Calculated properties

- tetragonal Pd10AgAu (space group P4/mmm): r2SCAN+SOC (remark: doubtful: it includes the strain energy of another functional's geometry) Pd5Au–Pd5Ag mixing energy (P4/mmm endmembers as reference) -4.560 meV atom⁻¹